DFT results

At the HSE06 level, BaSrAg$_{2}$Ga$_{2}$ (space group P$\bar{3}$m1) shows a formation energy of -0.3 eV atom⁻¹.